Simulation summary

[r2SCAN+U] Rb8Fe2O7 (#14): rate of change of the band gap with pressure = 93.7 meV/GPa, theoretical hydrostatic deformation potential of the gap (dE_g/dlnV) = -3.40 eV, theoretical volume deformation potential of the minimum direct band gap = -3.44 eV, logarithmic derivative of the magnetic moment with respect to volume = 0.04, modulus of hydrostatic compression = 36.3 GPa
[DFT-r2SCAN] Au7In2SnBi2 (#12): Bi 6p PDOS per atom integrated over occupied states = 3.2, DOS-weighted average of E − E_F over occupied Bi 6p states = -3.08 eV